Calculated properties

| Crystal | Symmetry | Case | Functional | Remark | ΔHf [eV per atom] |
|---|---|---|---|---|---|
| Al5 Co1 Pt1 Ta1 | #25 | - | hybrid DFT (HSE06) | - | -0.46 |
| In5 Ni1 Pd8 | #38 | - | WC | doubtful: it includes the strain energy of another functional's geometry | -0.40 |
| Hf2Ru3Ni4 | C2/m | - | PET-OMat-S (machine-learned potential) | - | -0.27 |
| Co2 Rh2 Ru3 | #12 | - | MACE-MPA-0 (machine-learned potential) | - | 0.12 |
| Hf1 Se6 Zr2 | #164 | - | DFT (r2SCAN) | - | -1.18 |
| Ir1 Ni2 Ta1 | #123 | - | OFR2 | - | -0.47 |
| SrY2S3 | P-3m1 | P3m1 order with 33% unlike pairs | r2SCAN-L | doubtful: it includes the strain energy of another functional's geometry | -2.23 |
| Ag1 Cu2 In1 Pd2 | #187 | - | optB88-vdW | doubtful: it includes the strain energy of another functional's geometry | -0.07 |